First-principles data

Within HSE06, Ru4Nb5Hf3 [I4/mmm] is found to have a formation energy of -0.37 eV/atom.

Nb2CuC [P63/mmc] was studied in r²SCAN+SOC, where its formation energy equals -0.27 eV/atom.

Within OFR2, SnPb4Te5 [Immm] (remark: doubtful: it includes the strain energy of another functional's geometry) is found to have a formation energy of -0.42 eV/atom.

YTaN2O [Pmc21] was studied in PBEsol, where its formation energy equals -2.04 eV/atom.

Os2B3 [P63/mmc] was studied in r2SCAN, where its formation energy equals -0.27 eV/atom.

Within r2SCAN, Al2Ga4As5P [Cm] is found to have a formation energy of -0.51 eV/atom.

Within r2SCAN, Ni2PdRu [P4/mmm] (remark: doubtful: a missing or small moment may come from starting with too little spin, or none) is found to have a formation energy of 0.25 eV/atom.

AuRb4Cl3 [Pm-3m] was studied in PET-MAD-S 1.6 (machine-learned potential), where its formation energy equals -1.72 eV/atom.

Within HSE06, Zr2In2N [R-3m] is found to have a formation energy of -0.93 eV/atom.

SrBa2As2 [P-3m1] was studied in MACE-MPA-0 (machine-learned potential), where its formation energy equals -1.04 eV/atom.

Within HSE06, Pd2PtAl [P4/mmm] is found to have a formation energy of -0.72 eV/atom.

Within r2SCAN, Sn3S2Se [Cmcm] is found to have a formation energy of -0.40 eV/atom.

ordered TaSi0.75Ge0.25S [I-42m] was studied in rVV10, where its formation energy equals -0.54 eV/atom.

Within r2SCAN, ordered Ba0.25Sr0.75S0.25Se0.75 [Pmmm] is found to have a formation energy of -2.38 eV/atom.

Within optB88-vdW, PtSnTi2S8 [P3m1] (remark: doubtful: it includes the strain energy of another functional's geometry) is found to have a formation energy of -0.99 eV/atom.

MgLiTeI [P3m1] was studied in r2SCAN, where its formation energy equals -1.23 eV/atom.

InNi6Mo [P4/mmm] was studied in SCAN (remark: doubtful: it includes the strain energy of another functional's geometry), where its formation energy equals -0.03 eV/atom.

Within WC, Ca3NBi [P63/mmc] (remark: doubtful: it includes the strain energy of another functional's geometry) is found to have a formation energy of -1.09 eV/atom.

ordered PbGe0.5Si2.5 [P3m1] was studied in r²SCAN-L, where its formation energy equals 0.34 eV/atom.

Within r2SCAN, Hf2Sb [I4/mmm] is found to have a formation energy of -0.45 eV/atom.

Within r2SCAN, In2SiS [I-42d] is found to have a formation energy of -0.28 eV/atom.

W3Nb2TaC3 [P3m1] was studied in AM05 (remark: doubtful: it includes the strain energy of another functional's geometry), where its formation energy equals -0.36 eV/atom.

Within HSE06, Ba2CaAl [P4mm] is found to have a formation energy of -0.03 eV/atom.

Within MACE-MPA-0 (machine-learned potential), ordered Ta0.5Nb0.5Co2Al3 [I4/mmm] is found to have a formation energy of -0.50 eV/atom.